crystal; space group; functional; result
orthorhombic Mg₂GeO₄; Imma, No. 74; DFT-r2SCAN; "effective mass of electrons along the crystallographic b axis 0.31 m0; electron effective mass along the c axis 0.35 m0; effective electron mass in the a direction 0.37 m0"
monoclinic V₃O₅F; P2/m, No. 10; r2SCAN+U; "electron mass 18° off the ab-plane normal 1.9 m0; effective mass of electrons along the crystallographic b axis 3.3 m0; electron effective mass in a direction tilted 18 degrees from the a axis 37 m0"
RbNiPaSe3; Cmcm; r2SCAN+rVV10; effective electron mass in the a direction 5.7 m0
monoclinic SmPm₂Rb₃S₆; C2/m, No. 12; r2SCAN+rVV10; "effective electron mass in the a direction 0.50 m0; effective mass of electrons along the crystallographic b axis 0.50 m0; conduction-band effective mass normal to the (001) plane 0.70 m0"
monoclinic C₇H₃CdNO₄; P2₁/c, No. 14; r2SCAN+rVV10; "effective mass of electrons along the crystallographic b axis 7.4 m0; effective electron mass at 13° to the c direction 14 m0; CB effective mass me* at 13° from the a* direction 20 m0"
rhombohedral LaCr₃B₄O₁₂; R32, No. 155; r2SCAN+U; "in-plane electron effective mass m*ab 3.1 m0; electron effective mass along the c axis 5.9 m0"
Ca4PBr5; C2/m; r2SCAN+rVV10; "effective mass of electrons along the crystallographic b axis 0.35 m0; electron effective mass along the c axis 0.44 m0; effective mass of electrons normal to the (100) plane 3.9 m0"
monoclinic CrHgSeO₆; C2, No. 5; DFT-r2SCAN; "electron m* at 10° relative to [101] 2.6 m0; effective mass of electrons along the crystallographic b axis 5.3 m0; electron m* at 9° relative to [101̄] 15 m0"
tetragonal BaLi₂As₂; I4/mmm, No. 139; DFT-r2SCAN; "in-plane electron effective mass m*ab 0.80 m0; electron effective mass along the c axis 0.23 m0"
NaLa(NH2)4; Cc; DFT-r2SCAN; "effective mass of electrons along the crystallographic b axis 0.47 m0; electron mass transverse to that direction 0.51 m0"
orthorhombic Zr₂CuLaN₄; Cmcm, No. 63; DFT-r2SCAN; "effective electron mass in the a direction 0.45 m0; effective mass of electrons along the crystallographic b axis 1.2 m0; electron effective mass along the c axis 3.2 m0"
monoclinic NpTmCs₂Se₄; P2/m, No. 10; r2SCAN+rVV10; "effective mass of electrons along the crystallographic b axis 0.30 m0; CB effective mass me* at 3° from the a* direction 0.48 m0; effective electron mass at 3° to the c direction 0.60 m0"